Ca2AsI [R-3m, No. 166], (0001) face, alternative termination / r2SCAN+rVV10 (remark: may be polar) / surface energy γ: 0.9 J/m²
VCrAlC [P-3m1], (0001) surface / r2SCAN meta-GGA / surface energy γ: 2.5 J/m²
Ba8Rh7SbF40 [P-1], (1-10) surface / r2SCAN meta-GGA / surface energy γ: 0.2 J/m²
AgCdGaTe3 [C2221], (150) surface / r2SCAN+rVV10 (remark: perhaps lowered by a distortion) / surface energy γ: 0.4 J/m²
CuInAl4S8 [F-43m, No. 216], (210) face / r2SCAN meta-GGA / surface energy γ: 0.6 J/m²
AgAuSe4 [P21/m, No. 11], (100) face / r2SCAN meta-GGA / surface energy γ: 0.2 J/m²
KAg2SbS4 [I-42m, No. 121], (100) face / r2SCAN meta-GGA / surface energy γ: 0.2 J/m²
TaMoS4 [Pm, No. 6], (010) face / r2SCAN+D4 / surface energy γ: 1.3 J/m²
Co7Al3 [C2/m, No. 12], (310) face / r2SCAN meta-GGA / surface energy γ: 2.5 J/m²
InSb3Se6 [P21/m], (10-2) surface / r2SCAN+rVV10 / surface energy γ: 0.3 J/m²
CaMg3Cu [Pnma, No. 62], (001) face / r2SCAN meta-GGA / surface energy γ: 0.8 J/m²
KRuO4 [I41/a], (001) surface / r2SCAN meta-GGA / surface energy γ: 0.2 J/m²
Ta5Os [C2/m], (201) surface / r2SCAN meta-GGA / surface energy γ: 3.0 J/m²
Hf2ZnAl3 [R-3m], (01-15) surface / r2SCAN meta-GGA / surface energy γ: 2.0 J/m²
Ca3Pd7Si4 [C2/m], (10-1) surface / r2SCAN meta-GGA / surface energy γ: 1.2 J/m²
hexagonal ZnTe [P63mc, No. 186], (21-30) face / r2SCAN+rVV10 / surface energy γ: 0.4 J/m² [experiment: ZnTe (F-43m): surface energy 0.56 J/m² ((110) face, fracture energy, fracture experiments)]
Rb3Bi2I6Cl3 [P-3m1, No. 164], (10-13) face / r2SCAN+rVV10 / surface energy γ: 0.2 J/m²
Mn2Fe3Ge [P63/mmc, No. 194], (10-12) face / r2SCAN meta-GGA / surface energy γ: 1.8 J/m²
Zr5Te8 [R-3m, No. 166], (0001) face / r2SCAN+rVV10 / surface energy γ: 0.5 J/m²
CaPtCu [Imma, No. 74], (101) face / DFT (PBEsol) / surface energy γ: 1.2 J/m²
Ca3CoC4 [C2/m, No. 12], (111) face, without spin polarization / r2SCAN meta-GGA / surface energy γ: 0.8 J/m²
CuCoO2 [P63/mmc, No. 194], (11-20) face, without spin polarization / r2SCAN+U+rVV10 / surface energy γ: 2.1 J/m²
Fe3Rh4Si [I4/mmm, No. 139], (100) face / r2SCAN meta-GGA / surface energy γ: 2.1 J/m²
Ca3In2O6 [Pmc21, No. 26], (110) face / r2SCAN meta-GGA / surface energy γ: 1.4 J/m²